formula & symmetry & functional & formation energy [eV/atom] \\
\hline
Cd₂CaS₃ & P3̄m1, trigonal & r2SCAN+rVV10 & -1.31 \\
AuPt & P6₃mc, hexagonal & DFT (r2SCAN) & 0.03 \\